formula; space group; system; theory; remark; segregation energy per Li atom from the bulk to the relaxed fracture surface (negative for an embrittler) [eV]; relative change in relaxed work of separation with respect to the pure crystal [%]; ideal work of separation to form two relaxed surfaces [J/m^2]
Si; Fd-3m; cleavage through a sheet of interstitial Li in the (111) plane, 1.95 Li per nm² or 1 per 4 primitive cells of the plane, neutral cell, cut between atomic planes 2.36 Å apart; HSE06 on r2SCAN geometries; "not checked against measurements; may depend on the slab's thickness; less certain, as the guest may lift the face's reconstruction"; -1.42; -14.5; 2.61